First-principles data

crystal & system & method & remark & result \\
\hline
amorphous SiO2 with 4.1 OH per nm² & inhibitor layer of benzaldehyde (bound by benzaldehyde + H* → C7H7O*), 1.45 nm² cell & optB88-vdW//r²SCAN+rVV10 & r2SCAN+rVV10 missed its lab check on layers' densities and losses; one patch of a glass that a learned potential made; the slab has a lower form; this layer may not form & coverage-dependent reaction energy per added molecule (0 to 0.7 molecules per nm²) -1.01 eV; coverage-dependent reaction energy per added molecule (0.7 to 1.4 molecules per nm²) -0.54 eV; coverage-dependent reaction energy per added molecule (1.4 to 2.1 molecules per nm²) -0.52 eV; coverage-dependent reaction energy per added molecule (2.1 to 2.8 molecules per nm²) -0.60 eV; coverage-dependent reaction energy per added molecule (2.8 to 3.4 molecules per nm²) -0.63 eV; coverage-dependent reaction energy per added molecule (3.4 to 4.1 molecules per nm²) 0.45 eV \\
InGaZnO4 (amorphous, low density, 4.75 g/cm³) & Zn atom (bonded to 4 O at 1.90 to 2.13 Å), defect-free, quenched sample 5 & LAK on r²SCAN geometries & such values missed their lab check; a learned potential made the glass & ⁶⁷Zn NQCC (C_Q) 23.0 MHz \\
the reaction Me-amd* + CH3CH2OH* → HMe-amd* + CH3CH2O* on Ru(0001) & HMe-amd: N,N'-dimethylacetamidine, Me-amd: N,N'-dimethylacetamidinate & optB88-vdW//rev-vdW-DF2 & the same calculation in rev-vdW-DF2 missed its lab check & activation energy relative to the separately adsorbed reactants 0.18 eV \\
hydroxylated monoclinic HfO2(-111), with 2.3 terminal OH and 2.3 bridging OH per nm² & reaction OH* + aniline → NHPh* + H2O (surface group's replacement), 1.31 nm² cell & RPBE//r²SCAN+rVV10 & not checked against measurements; a higher saddle may lie on the way; the barrier may be largely the molecule's release from another site & forward reaction barrier from the adsorbed state 0.92 eV; transition-state energy relative to the separated reactants 0.53 eV; reverse barrier height with respect to the products in their adsorbed state 0.26 eV; overall energy barrier including desorption (largest rise from any state to a later one) 1.13 eV \\